Calculated properties

Crystal; Space group; Functional; Remark; Magnetic moment [μ_B/atom]
CaIrRhO6; P312; PBEsol+SOC; doubtful; 0.08